(100)-oriented Cr5Co surface (#65), film 4.0 angstroms in thickness | MEAM (force field) | specific surface energy 1.84 J/m^2